Simulation summary

With HSE06, we obtain for tetragonal Sn2Ta2O7 [I-42d] a calculated smallest direct band-gap energy Eg,dir of 2.34 eV, a calculated Eg^SOC of 2.16 eV, a D_calc of 7.86 g/cm3 and an energy relative to competing phases of 132 meV/atom. As measured, Sn2Ta2O7 (sukulaite, Fd-3m) has a density of 8.33 g/cm³ (synthetic).
With HSE06, we obtain for orthorhombic K3WS4 [Pnma] a calculated smallest direct band-gap energy Eg,dir of 0.96 eV and a calculated Eg^SOC of 0.95 eV.